First-principles data

bare α-Al$_{2}$O$_{3}$ (0001) substrate, surface Al atom (bonded to 3 O, and to Cl of the adsorbate; 0.4 Å above the adsorbate-free surface's top heavy atom) beside intact adsorbed AlMe2Cl, θ = 0.73 nm⁻² by r2SCAN+rVV10 => d$_{min}$(Al–O) 1.71 Å, longest Al–O bond length 1.80 Å, length of the Al-Cl bond to the adsorbed species 2.26 Å